Relaxed structures from a DFT study of these cases:
- an N dangling bond (backed by three Ga) with added F near the interface of Al2O3 on Al0.25Ga0.75N(0001)
- an N dangling bond (backed by three Ga) near the interface of Al2O3 on Al0.25Ga0.75N(0001)

They can include metastable forms and reference structures, such as a clean host or a free molecule. Learned potentials proposed many of the starting structures, and made any amorphous part.

A periodic cell (Al71FGa56H3N75O79, charge -2), relaxed in r2SCAN:
285
Lattice="11.4785 0 0 -0.4415 11.47 0 -0.3357 -0.4538 23.5157" pbc="T T T"
N 3.51 0.891 0.014
N 5.586 3.19 0.052
N 2.539 4.003 0.129
N 7.83 5.525 0.117
N 0.804 10.074 0.068
N 8.722 2.411 0.217
N 10.952 4.799 0.212
N 4.702 6.299 0.238
N 6.905 8.601 0.217
N 6.538 0.169 0.339
N 1.734 7.078 0.301
N 10.034 7.841 0.349
N 3.941 9.336 0.274
N 9.11 10.917 0.353
N 0.399 1.643 0.485
Al 5.177 1.465 0.732
Ga 2.145 2.16 0.727
Ga 10.543 2.931 0.747
Ga 7.374 3.722 0.693
Ga 4.319 4.462 0.783
Ga 1.223 5.246 0.83
Ga 9.572 5.992 0.838
Ga 6.535 6.773 0.814
Ga 2.55 10.64 0.761
Ga 10.972 11.368 0.818
Al 8.293 0.734 0.895
Al 3.475 7.582 0.863
Ga 0.349 8.353 0.86
Ga 8.666 9.099 0.912
Al 5.658 9.849 0.877
N 5.18 1.393 2.687
N 7.388 3.732 2.717
N 4.318 4.498 2.748
N 2.548 10.673 2.736
N 8.239 0.678 2.786
N 2.205 2.185 2.763
N 10.495 2.986 2.773
N 1.247 5.301 2.792
N 9.605 6.021 2.803
N 6.512 6.805 2.772
N 3.392 7.564 2.755
N 0.393 8.295 2.812
N 8.712 9.084 2.837
N 5.653 9.896 2.769
N 10.934 11.317 2.811
Al 6.506 0.188 3.349
Ga 0.373 1.688 3.259
Ga 5.638 3.195 3.327
Al 3.452 0.935 3.354
Ga 8.736 2.48 3.36
Ga 2.554 3.973 3.366
Ga 10.946 4.741 3.39
Ga 7.828 5.502 3.369
Ga 4.746 6.286 3.364
Al 1.677 7.039 3.388
Ga 10.065 7.809 3.391
Ga 6.946 8.582 3.418
Ga 3.861 9.37 3.353
Ga 0.804 10.105 3.412
Ga 9.16 10.884 3.409
N 6.518 0.175 5.257
N 3.414 0.884 5.279
N 0.316 1.714 5.301
N 8.774 2.471 5.339
N 5.641 3.211 5.297
N 2.546 3.98 5.329
N 7.807 5.543 5.335
N 4.792 6.313 5.33
N 1.665 7.034 5.293
N 3.84 9.382 5.314
N 10.929 4.71 5.368
N 10.033 7.838 5.353
N 6.986 8.56 5.377
N 0.834 10.115 5.368
N 9.163 10.832 5.374
Ga -0.086 -0.077 5.941
Ga 8.284 0.677 5.93
Ga 5.176 1.427 5.909
Ga 2.088 2.182 5.926
Al 10.511 2.946 5.928
Ga 7.415 3.728 5.921
Ga 4.319 4.503 5.899
Ga 9.606 6.022 5.924
Al 6.528 6.803 5.917
Ga 3.427 7.578 5.922
Ga 0.345 8.323 5.944
Al 8.733 9.082 5.94
Ga 5.632 9.866 5.919
Al 2.553 10.625 5.935
Ga 1.221 5.252 5.958
N 4.273 4.492 7.845
N 6.533 6.803 7.809
N 8.753 9.088 7.84
N 2.571 10.6 7.837
N -0.056 -0.059 7.919
N 8.284 0.699 7.897
N 5.162 1.441 7.865
N 2.059 2.221 7.926
N 10.5 2.896 7.859
N 7.438 3.695 7.883
N 1.253 5.222 7.942
N 9.617 6.007 7.874
N 3.434 7.619 7.881
N 0.348 8.307 7.898
N 5.585 9.871 7.873
Ga 5.629 3.231 8.442
Ga 4.758 6.293 8.418
Ga 6.962 8.614 8.445
Ga 6.503 0.188 8.505
Ga 3.394 0.918 8.507
Al 0.332 1.681 8.532
Al 8.752 2.443 8.457
Al 2.573 3.961 8.475
Ga 10.906 4.709 8.499
Ga 7.841 5.518 8.47
Ga 1.68 7.048 8.511
Ga 10.059 7.785 8.511
Al 3.858 9.374 8.477
Ga 0.808 10.09 8.531
Ga 9.199 10.878 8.494
N 8.776 2.459 10.345
N 4.768 6.271 10.34
N 5.602 3.264 10.38
N 2.656 3.972 10.387
N 7.812 5.529 10.421
N 6.937 8.692 10.381
N 3.858 9.41 10.374
N 9.216 10.872 10.443
N 6.459 0.2 10.468
N 3.367 0.881 10.481
N 0.301 1.671 10.488
N 10.876 4.686 10.477
N 1.697 7.024 10.487
N 10.064 7.749 10.46
N 0.855 10.036 10.499
Ga 7.404 3.706 10.914
Ga 1.236 5.192 10.881
Ga 5.121 1.507 11.03
Al 10.457 2.919 11.039
Al 4.381 4.554 10.986
Ga 6.505 6.857 10.961
Ga 3.497 7.594 10.974
Ga 8.748 9.098 11.001
Al 5.597 9.904 10.995
Ga 8.282 0.675 11.057
Ga 2.082 2.221 11.057
Al 2.553 10.593 11.111
Ga -0.06 -0.196 11.178
Ga 9.543 5.998 11.177
Ga 0.341 8.251 11.15
H 8.317 0.666 12.588
O 7.324 3.349 12.743
O 4.741 4.756 12.749
O 1.172 4.981 12.707
O 6.604 7.33 12.726
O 5.344 9.909 12.735
O 4.721 2.014 12.846
O 3.89 7.485 12.773
O 9.066 8.943 12.819
O 10.398 2.96 12.861
O 2.591 10.775 12.908
O 1.866 2.415 12.966
O 9.005 6.088 13.006
O 0.239 7.856 13.047
O -0.244 10.687 12.97
Al 5.681 3.37 13.629
Al 8.164 7.626 13.561
Al 8.747 2.833 13.739
Al 0.507 3.559 13.658
Al 5.336 8.291 13.702
Al 4.001 6.036 13.791
Al 0.837 6.353 13.784
Al 4.166 10.73 13.838
Al 3.298 2.159 13.987
Al 10.571 9.166 13.956
Al 1.129 11.145 14.178
O 8.658 1.253 14.586
O -0.366 5.3 14.562
O 2.419 6.169 14.625
O 6.972 8.554 14.746
O 5.524 0.404 14.823
O 4.136 3.519 14.839
Al 9.339 5.682 14.805
O 5.109 6.77 14.914
O 4.254 9.3 14.866
O 3.078 0.691 15
O 0.411 0.807 14.983
O 9.017 3.929 15.041
O 9.625 7.594 14.965
O 6.681 2.896 15.078
O 0.743 9.645 15.118
O 9.467 10.185 15.105
Al 10.151 0.442 15.219
Al 7.033 1.071 15.44
O 0.91 3.343 15.369
O 7.521 5.836 15.495
Al 8.005 9.532 15.851
Al 6.522 7.223 16.012
Al 7.493 4.124 16.173
Al -0.088 4.736 16.315
Al 4.495 0.762 16.38
Al 2.366 6.375 16.394
O 7.249 10.993 16.4
Al 0.558 1.904 16.512
Al 4.323 3.864 16.579
Al 4.039 9.036 16.562
O 10.287 1.316 16.706
O 2.524 8.116 16.705
O 9.752 5.688 16.77
O 0.731 6.19 16.779
Al 0.989 9.117 16.778
Al 9.673 7.467 16.905
O 7.994 8.131 16.948
O 6.154 1.33 17.042
O 3.829 2.275 17.177
O 5.916 4.421 17.191
O 5.321 7.951 17.214
O 3.257 5.133 17.253
O 10.803 8.793 17.289
O 3.951 10.66 17.298
O -0.161 3.395 17.503
O 8.489 3.704 17.653
Al 7.175 0.282 17.938
O 1.461 1.191 17.868
Al 9.635 2.391 17.927
O 1.564 9.784 18.369
Al 9.07 5.261 18.538
O 8.517 1.107 18.602
O 9.723 7.138 18.837
Al 3.429 2.272 18.916
Al 5.064 7.587 18.939
Al 5.909 4.579 19.011
Al 10.246 9.172 18.986
Al 1.496 -0.093 19.073
O 2.173 3.564 19.138
O 8.643 9.979 19.136
O 5.89 10.727 19.102
Al 2.917 5.231 19.242
O 3.729 8.724 19.249
Al 4.074 10.566 19.227
O -0.655 10.885 19.212
Al 0.305 3.408 19.308
O 10.654 4.866 19.343
O 4.642 5.917 19.254
O 1.671 6.552 19.332
O 10.599 2.063 19.43
O 3.41 0.539 19.452
O 7.495 5.227 19.499
Al 1.925 8.354 19.538
Al 9.846 0.395 19.569
O 4.909 3.182 19.553
Al -0.21 6.537 19.734
O 6.463 8.041 19.821
Al 7.097 9.629 19.759
O 0.105 8.403 19.965
O 1.608 -0.37 20.989
O 0.653 3.757 21.111
O 9.157 0.42 21.206
O 3.08 5.051 21.156
O 3.971 10.526 21.189
O 6.841 2.072 21.288
O 3.434 2.222 21.389
O 8.829 3.967 21.431
O 5.79 4.728 21.445
O 2.039 8.569 21.354
Al 5.327 2.869 21.468
Al 7.552 5.139 21.508
O 10.762 6.213 21.457
O 7.208 9.674 21.526
Al 3.17 0.387 21.558
O 7.986 6.896 21.621
O 4.8 7.566 21.614
O 10.002 9.17 21.628
Al 0.456 9.523 21.634
Al 8.519 2.106 21.808
Al 2.266 3.581 21.768
Al 10.56 4.263 21.827
Al 6.594 8.016 21.784
Al 4.46 5.826 21.893
Al 3.648 8.928 21.924
F 10.347 2.373 21.993
Al 9.629 7.422 22.033
Al 8.737 10.38 22.051
H 6.253 -0.298 22.83
H 1.349 6.631 22.796

A periodic cell (Al71FGa56H3N75O79, charge -1, net moment 1 μB), relaxed in r2SCAN:
285
Lattice="11.4785 0 0 -0.4415 11.47 0 -0.3357 -0.4538 23.5157" pbc="T T T"
N 3.501 0.89 0.013
N 5.578 3.185 0.051
N 2.531 4.006 0.121
N 7.829 5.517 0.108
N 0.796 10.082 0.063
N 8.707 2.41 0.221
N 10.949 4.816 0.217
N 4.702 6.297 0.225
N 6.905 8.597 0.206
N 6.535 0.164 0.328
N 1.734 7.081 0.29
N 10.032 7.845 0.341
N 3.939 9.336 0.264
N 9.106 10.92 0.337
N 0.387 1.66 0.524
Al 5.182 1.463 0.727
Ga 2.215 2.187 0.733
Ga 7.355 3.725 0.689
Ga 10.472 3 0.77
Ga 4.324 4.467 0.775
Ga 1.223 5.258 0.832
Ga 9.558 6.008 0.838
Ga 6.533 6.768 0.804
Ga 2.554 10.632 0.757
Ga 10.945 11.3 0.825
Al 8.281 0.731 0.891
Al 3.478 7.581 0.855
Ga 0.347 8.345 0.854
Ga 8.656 9.091 0.904
Al 5.657 9.843 0.869
N 5.169 1.393 2.68
N 2.167 2.176 2.732
N 7.387 3.732 2.712
N 4.31 4.493 2.739
N 3.389 7.564 2.745
N 2.544 10.672 2.727
N 8.234 0.679 2.778
N 10.503 2.977 2.764
N 1.242 5.305 2.787
N 9.601 6.021 2.799
N 6.51 6.804 2.762
N 0.388 8.303 2.803
N 8.714 9.09 2.827
N 5.651 9.896 2.759
N 10.937 11.35 2.786
Al 6.498 0.186 3.347
Al 3.445 0.93 3.346
Ga 5.634 3.196 3.326
Ga 0.36 1.696 3.35
Ga 8.724 2.478 3.363
Ga 2.547 3.98 3.362
Ga 10.943 4.75 3.394
Ga 7.822 5.503 3.371
Ga 4.743 6.286 3.361
Al 1.676 7.045 3.387
Ga 10.061 7.81 3.393
Ga 6.942 8.582 3.414
Ga 3.861 9.367 3.351
Ga 0.806 10.108 3.408
Ga 9.149 10.888 3.406
N 6.515 0.177 5.251
N 3.404 0.891 5.265
N 0.312 1.716 5.323
N 8.775 2.473 5.332
N 5.638 3.212 5.291
N 2.541 3.975 5.316
N 7.805 5.544 5.33
N 4.789 6.314 5.322
N 1.661 7.036 5.287
N 10.031 7.84 5.348
N 3.835 9.385 5.307
N 10.925 4.708 5.361
N 6.984 8.562 5.369
N 0.825 10.121 5.356
N 9.165 10.835 5.362
Ga 8.28 0.679 5.932
Ga 5.172 1.428 5.908
Ga 2.094 2.186 5.948
Al 10.502 2.954 5.947
Ga 7.411 3.731 5.923
Ga 4.317 4.505 5.898
Ga 9.601 6.025 5.926
Al 6.525 6.805 5.916
Ga 3.425 7.58 5.922
Ga 0.343 8.324 5.945
Al 8.73 9.084 5.94
Ga 5.628 9.867 5.919
Al 2.549 10.628 5.932
Ga 11.386 -0.085 5.962
Ga 1.218 5.254 5.959
N 4.27 4.493 7.839
N 6.531 6.805 7.804
N 8.752 9.093 7.836
N 2.567 10.603 7.832
N -0.059 -0.057 7.924
N 8.283 0.701 7.893
N 5.159 1.442 7.859
N 2.058 2.223 7.929
N 10.498 2.899 7.863
N 7.438 3.696 7.879
N 1.252 5.223 7.936
N 9.616 6.009 7.871
N 3.432 7.621 7.876
N 0.346 8.311 7.894
N 5.583 9.872 7.868
Ga 5.628 3.232 8.442
Ga 4.757 6.296 8.417
Ga 6.961 8.615 8.445
Ga 6.501 0.189 8.505
Ga 3.395 0.918 8.513
Al 0.33 1.683 8.543
Al 8.749 2.444 8.464
Al 2.573 3.965 8.48
Ga 10.905 4.714 8.507
Ga 7.839 5.52 8.471
Ga 1.679 7.05 8.511
Ga 10.057 7.788 8.513
Al 3.856 9.375 8.475
Ga 0.807 10.091 8.539
Ga 9.194 10.879 8.503
N 8.777 2.46 10.348
N 4.768 6.273 10.336
N 5.603 3.265 10.378
N 2.656 3.974 10.388
N 7.813 5.531 10.42
N 6.937 8.693 10.378
N 3.857 9.411 10.37
N 9.214 10.876 10.448
N 6.459 0.201 10.466
N 3.367 0.883 10.482
N 0.302 1.674 10.491
N 10.877 4.689 10.479
N 1.696 7.026 10.484
N 10.063 7.753 10.458
N 0.853 10.038 10.502
Ga 7.405 3.709 10.916
Ga 1.237 5.195 10.886
Ga 5.122 1.508 11.031
Al 10.459 2.922 11.045
Al 4.384 4.556 10.986
Ga 6.504 6.858 10.961
Ga 3.497 7.595 10.974
Ga 8.747 9.1 11.005
Al 5.596 9.904 10.993
Ga 8.28 0.678 11.065
Ga 2.084 2.223 11.063
Al 2.553 10.594 11.113
Ga -0.06 -0.193 11.186
Ga 9.542 6.001 11.178
Ga 0.341 8.252 11.15
H 8.309 0.674 12.596
O 7.333 3.352 12.745
O 4.749 4.759 12.745
O 1.175 4.984 12.711
O 6.605 7.332 12.725
O 5.344 9.907 12.731
O 4.728 2.016 12.846
O 3.889 7.482 12.772
O 9.068 8.946 12.822
O 10.405 2.963 12.866
O 2.593 10.774 12.907
O 1.869 2.417 12.973
O 9.008 6.092 13.005
O 0.239 7.86 13.046
O -0.243 10.699 12.979
Al 5.689 3.374 13.626
Al 8.165 7.629 13.56
Al 8.757 2.834 13.743
Al 0.512 3.563 13.664
Al 5.335 8.291 13.699
Al 4.003 6.033 13.792
Al 0.841 6.359 13.784
Al 4.169 10.732 13.834
Al 3.307 2.163 13.986
Al 10.575 9.17 13.956
Al 1.139 11.143 14.181
O 8.681 1.26 14.604
O -0.36 5.308 14.569
O 2.42 6.171 14.63
O 6.973 8.554 14.747
O 5.542 0.399 14.816
O 4.142 3.53 14.831
Al 9.342 5.685 14.801
O 5.11 6.77 14.914
O 4.252 9.302 14.863
O 3.096 0.686 14.994
O 0.434 0.801 15.016
O 9.026 3.933 15.044
O 9.625 7.593 14.969
O 6.688 2.897 15.076
O 0.752 9.642 15.118
O 9.476 10.184 15.112
Al 10.168 0.439 15.238
Al 7.046 1.072 15.439
O 0.907 3.344 15.38
O 7.526 5.838 15.498
Al 8.008 9.534 15.848
Al 6.523 7.224 16.009
Al 7.499 4.125 16.17
Al -0.09 4.736 16.32
Al 4.512 0.757 16.363
Al 2.368 6.37 16.397
O 7.257 10.994 16.403
Al 0.57 1.911 16.531
Al 4.334 3.868 16.57
Al 4.041 9.035 16.556
O 10.312 1.292 16.742
O 2.527 8.112 16.718
O 9.753 5.689 16.781
O 0.737 6.18 16.8
Al 0.994 9.114 16.776
Al 9.672 7.469 16.901
O 6.157 1.331 17.039
O 7.996 8.138 16.954
O 3.83 2.272 17.143
O 5.923 4.42 17.194
O 5.322 7.952 17.213
O 3.264 5.129 17.258
O 10.81 8.788 17.29
O 3.952 10.661 17.297
O -0.17 3.394 17.512
O 8.492 3.7 17.651
Al 7.173 0.283 17.936
O 1.5 1.25 17.927
Al 9.632 2.388 17.934
O 1.568 9.792 18.37
Al 9.073 5.255 18.534
O 8.511 1.105 18.61
O 9.725 7.141 18.847
Al 3.361 2.251 18.855
Al 5.065 7.58 18.933
Al 5.901 4.558 19.012
Al 10.251 9.171 18.979
Al 1.5 -0.092 19.087
O 2.158 3.576 19.149
O 5.893 10.718 19.097
Al 2.92 5.231 19.233
O 8.653 9.982 19.154
Al 4.078 10.564 19.218
O -0.65 10.891 19.201
Al 0.296 3.405 19.312
O 4.647 5.912 19.262
O 1.675 6.555 19.338
O 3.735 8.723 19.258
O 10.653 4.865 19.358
O 3.41 0.533 19.469
O 10.583 2.069 19.455
O 4.874 3.168 19.537
O 7.501 5.192 19.513
Al 1.931 8.354 19.532
Al 9.842 0.389 19.563
Al -0.205 6.538 19.726
Al 7.096 9.613 19.742
O 6.471 8.022 19.812
O 0.109 8.41 19.968
O 1.594 -0.359 21.007
O 0.645 3.733 21.124
O 9.17 0.42 21.213
O 3.075 5.055 21.156
O 3.977 10.527 21.193
O 6.842 2.074 21.289
O 3.433 2.218 21.413
Al 5.314 2.857 21.435
O 8.861 3.927 21.443
O 5.791 4.71 21.435
O 2.039 8.575 21.353
Al 3.179 0.387 21.536
Al 7.564 5.107 21.485
O 10.774 6.212 21.462
O 7.201 9.662 21.514
O 7.99 6.873 21.615
O 4.804 7.561 21.611
O 10.002 9.164 21.63
Al 0.454 9.513 21.617
Al 2.273 3.582 21.748
Al 8.523 2.091 21.807
Al 10.575 4.283 21.83
Al 6.598 7.999 21.768
Al 4.467 5.82 21.876
Al 3.655 8.924 21.911
Al 9.627 7.415 22.022
Al 8.725 10.365 22.029
F 10.395 2.317 22.104
H 6.247 -0.304 22.818
H 1.351 6.631 22.785

A periodic cell (Al71FGa56H3N75O79), relaxed in r2SCAN:
285
Lattice="11.4785 0 0 -0.4415 11.47 0 -0.3357 -0.4538 23.5157" pbc="T T T"
N 3.562 0.84 0.019
N 5.537 3.18 0.045
N 2.497 3.983 0.123
N 10.901 4.893 0.125
N 7.817 5.512 0.079
N 0.838 10.018 0.076
N 8.63 2.428 0.16
N 4.697 6.283 0.208
N 6.917 8.598 0.189
N 6.553 0.155 0.322
N 1.735 7.05 0.283
N 10.028 7.887 0.327
N 3.958 9.308 0.256
N 9.114 10.947 0.327
Al 5.197 1.445 0.733
Ga 2.259 2.145 0.699
Ga 7.269 3.75 0.693
Ga 10.214 3.25 0.805
Ga 4.29 4.465 0.772
Ga 1.201 5.242 0.814
Ga 9.523 6.086 0.82
Ga 6.515 6.777 0.787
Al 3.478 7.565 0.848
Ga 2.583 10.598 0.762
Ga 10.968 11.256 0.794
Al 8.279 0.729 0.891
Ga 0.362 8.319 0.861
Ga 8.651 9.12 0.903
Al 5.662 9.834 0.863
N 5.173 1.391 2.679
N 2.161 2.166 2.692
N 10.5 2.976 2.676
N 7.383 3.734 2.696
N 4.302 4.49 2.732
N 6.508 6.803 2.743
N 3.386 7.556 2.738
N 2.55 10.662 2.726
N 10.939 11.352 2.746
N 8.234 0.684 2.767
N 1.228 5.298 2.765
N 9.594 6.023 2.773
N 0.385 8.294 2.803
N 8.713 9.095 2.82
N 5.653 9.892 2.752
Al 6.496 0.18 3.348
Al 3.443 0.925 3.337
Ga 0.369 1.685 3.307
Ga 5.623 3.193 3.328
Ga 2.538 3.968 3.346
Ga 8.709 2.471 3.367
Ga 10.943 4.763 3.39
Ga 7.814 5.508 3.367
Ga 4.739 6.282 3.359
Al 1.676 7.039 3.383
Ga 10.058 7.816 3.393
Ga 6.942 8.581 3.412
Ga 3.864 9.359 3.352
Ga 0.807 10.106 3.397
Ga 9.158 10.892 3.399
N 6.516 0.177 5.247
N 3.401 0.893 5.254
N 0.303 1.724 5.281
N 8.778 2.477 5.315
N 5.638 3.213 5.285
N 2.536 3.974 5.299
N 10.918 4.704 5.34
N 7.803 5.545 5.319
N 4.789 6.312 5.315
N 1.659 7.032 5.28
N 10.027 7.839 5.341
N 3.835 9.383 5.303
N 0.822 10.124 5.344
N 6.984 8.561 5.362
N 9.166 10.838 5.35
Ga 8.279 0.678 5.931
Ga 5.169 1.428 5.906
Ga 2.088 2.187 5.936
Al 10.502 2.954 5.944
Ga 7.407 3.734 5.923
Ga 4.312 4.505 5.894
Ga 9.597 6.026 5.926
Al 6.523 6.806 5.915
Ga 3.423 7.579 5.921
Ga 0.342 8.326 5.941
Al 8.728 9.086 5.937
Ga 5.627 9.866 5.92
Al 2.547 10.63 5.926
Ga 11.386 -0.079 5.952
Ga 1.218 5.252 5.954
N 4.267 4.494 7.834
N 6.531 6.807 7.802
N 8.751 9.097 7.831
N 2.565 10.605 7.826
N -0.059 -0.05 7.913
N 8.283 0.706 7.887
N 5.158 1.444 7.855
N 2.054 2.225 7.917
N 10.498 2.901 7.855
N 7.438 3.698 7.874
N 1.248 5.223 7.928
N 9.616 6.01 7.866
N 3.43 7.622 7.872
N 0.345 8.314 7.888
N 5.583 9.874 7.866
Ga 5.626 3.234 8.442
Ga 4.756 6.298 8.417
Ga 6.96 8.618 8.446
Ga 6.5 0.192 8.505
Ga 3.392 0.921 8.51
Al 0.33 1.687 8.543
Al 8.749 2.447 8.466
Al 2.57 3.966 8.479
Ga 10.904 4.717 8.507
Ga 7.838 5.523 8.472
Ga 1.677 7.052 8.509
Ga 10.055 7.792 8.51
Al 3.854 9.377 8.474
Ga 0.805 10.095 8.535
Ga 9.194 10.884 8.501
N 8.779 2.465 10.35
N 4.767 6.278 10.335
N 5.605 3.269 10.377
N 2.654 3.977 10.389
N 7.812 5.535 10.42
N 6.937 8.697 10.379
N 3.855 9.414 10.369
N 9.214 10.883 10.447
N 6.461 0.205 10.465
N 3.367 0.889 10.481
N 0.304 1.681 10.492
N 10.876 4.695 10.478
N 1.693 7.028 10.481
N 10.061 7.758 10.455
N 0.849 10.045 10.5
Ga 7.407 3.713 10.919
Ga 1.236 5.199 10.889
Ga 5.124 1.513 11.03
Al 10.46 2.929 11.049
Al 4.384 4.561 10.986
Ga 6.502 6.863 10.963
Ga 3.494 7.598 10.976
Ga 8.747 9.107 11.003
Al 5.594 9.908 10.994
Ga 8.28 0.682 11.068
Ga 2.085 2.228 11.069
Ga 0.339 8.256 11.145
Al 2.552 10.598 11.111
Ga -0.061 -0.185 11.187
Ga 9.54 6.008 11.177
H 8.311 0.684 12.602
O 4.75 4.765 12.744
O 1.17 4.99 12.718
O 6.6 7.341 12.728
O 5.336 9.908 12.732
O 4.739 2.022 12.849
O 7.343 3.363 12.752
O 3.876 7.478 12.778
O 9.07 8.959 12.824
O 10.412 2.975 12.873
O 2.591 10.779 12.905
O 1.874 2.424 12.989
O 9.007 6.105 13.008
O 0.237 7.872 13.044
O -0.244 10.727 12.989
Al 5.697 3.387 13.626
Al 8.16 7.644 13.558
Al 0.518 3.568 13.672
Al 5.323 8.293 13.698
Al 8.768 2.849 13.751
Al 3.996 6.03 13.8
Al 0.843 6.373 13.783
Al 4.167 10.741 13.838
Al 3.323 2.167 13.987
Al 10.577 9.188 13.951
Al 1.146 11.151 14.183
O 8.7 1.281 14.625
O -0.357 5.344 14.591
O 2.412 6.165 14.65
O 5.561 0.399 14.818
O 4.148 3.547 14.834
Al 9.341 5.702 14.798
O 6.969 8.562 14.753
O 5.106 6.773 14.918
O 4.246 9.306 14.867
O 3.116 0.68 14.987
O 9.608 7.602 14.983
O 0.454 0.799 15.063
O 6.691 2.912 15.086
O 9.033 3.951 15.055
O 0.754 9.641 15.112
O 9.482 10.195 15.118
Al 10.179 0.448 15.262
Al 7.057 1.087 15.44
O 0.872 3.355 15.405
O 7.528 5.851 15.519
Al 8.008 9.546 15.844
Al 6.515 7.234 16.01
Al 7.502 4.139 16.18
Al -0.108 4.747 16.331
Al 4.528 0.753 16.357
Al 2.363 6.353 16.419
O 7.277 11.014 16.413
Al 0.568 1.931 16.558
Al 4.352 3.869 16.578
Al 4.038 9.031 16.558
O 2.526 8.099 16.724
O 10.324 1.294 16.78
O 9.752 5.696 16.811
Al 0.997 9.105 16.763
O 0.741 6.16 16.862
Al 9.653 7.479 16.908
O 6.161 1.344 17.043
O 7.99 8.169 16.976
O 3.822 2.271 17.114
O 5.931 4.427 17.223
O 5.318 7.946 17.221
O 3.267 5.114 17.287
O 10.81 8.788 17.292
O 3.967 10.661 17.298
O -0.197 3.422 17.555
O 8.49 3.712 17.666
Al 7.173 0.293 17.938
O 1.536 1.318 17.987
Al 9.619 2.398 17.951
O 1.572 9.799 18.345
O 8.497 1.12 18.642
Al 9.068 5.261 18.551
Al 3.246 2.224 18.785
O 9.719 7.128 18.854
Al 5.069 7.582 18.942
Al 5.88 4.548 19.043
Al 10.288 9.23 18.965
Al 1.538 -0.098 19.096
O 5.914 10.707 19.093
O 2.099 3.589 19.201
Al 2.922 5.216 19.244
O 8.687 10.023 19.201
Al 4.099 10.571 19.22
O -0.628 10.944 19.176
Al 0.269 3.393 19.345
O 4.644 5.92 19.301
O 3.744 8.73 19.259
O 1.679 6.558 19.352
O 3.427 0.532 19.461
O 10.559 2.081 19.489
O 4.769 3.199 19.52
O 10.616 4.86 19.495
Al 1.947 8.365 19.525
Al 9.849 0.409 19.569
O 7.516 5.128 19.573
Al -0.19 6.587 19.689
Al 7.119 9.6 19.724
O 6.497 8.009 19.806
O 0.119 8.437 19.948
O 1.202 11.055 20.967
O 6.679 1.996 21.213
O 0.544 3.619 21.201
O 3.043 5.027 21.176
O 4 10.513 21.19
O 9.215 0.524 21.263
O 3.382 2.194 21.436
Al 5.191 2.853 21.393
O 5.782 4.672 21.426
O 2.055 8.545 21.35
O 8.913 3.771 21.488
Al 7.572 5.051 21.506
O 10.805 6.314 21.455
O 7.244 9.662 21.498
Al 3.187 0.358 21.551
O 8.016 6.841 21.61
O 4.826 7.545 21.599
O 10.028 9.217 21.627
Al 0.489 9.51 21.636
Al 10.568 4.497 21.704
Al 8.3 2.038 21.758
Al 2.218 3.55 21.751
Al 6.62 7.989 21.753
Al 4.459 5.806 21.855
Al 3.671 8.907 21.902
Al 9.621 7.485 22.011
Al 8.747 10.411 22.02
H 6.237 -0.317 22.811
H 1.362 6.63 22.778
F 10.911 1.853 22.948
N 0.429 0.8 23.417
